TaPtS4 (P2/m), at 1.5 GPa / LDA / D(E) averaged from about 0.2 eV below to about 0.2 eV above E_F 0.539 states/eV per atom
tetragonal RhNiAl2 (P4/mmm), at 3 GPa / GGA-PBEsol / D(E) averaged from about 0.2 eV below to about 0.2 eV above E_F 0.418 states/eV per atom / mean carrier speed at the Fermi energy 4.777 10⁵ m/s
trigonal TiMoS3Se (P3m1) / LDA (VWN) (remark: doubtful) / D(E) averaged from about 0.2 eV below to about 0.2 eV above E_F 0.218 states/eV per atom
hexagonal YPSe2Te2 (P-6m2) / r2SCAN+SOC / D(E) averaged from about 0.2 eV below to about 0.2 eV above E_F 0.385 states/eV per atom
hexagonal TaWN2 (P-6m2), lattice parameters set to TaNbN2 values / TPSS / D(E) averaged from about 0.2 eV below to about 0.2 eV above E_F 0.451 states/eV per atom / mean carrier speed at the Fermi energy 5.128 10⁵ m/s
orthorhombic copper peroxide (Cmcm), at 5 GPa / r2SCAN+D3(BJ) / D(E) averaged from about 0.2 eV below to about 0.2 eV above E_F 0.792 states/eV per atom
tetragonal BiCoS3 (P4mm), uniaxial strain ∥ [001]: -1% / GGA-PBE / D(E) averaged from about 0.2 eV below to about 0.2 eV above E_F 0.805 states/eV per atom
hexagonal titanium phosphide (P63/mmc) / GGA-PBE (remark: doubtful: the average over energy may be far from the value at the Fermi level itself, and can even change the other way) / D(E) averaged from about 0.2 eV below to about 0.2 eV above E_F 0.360 states/eV per atom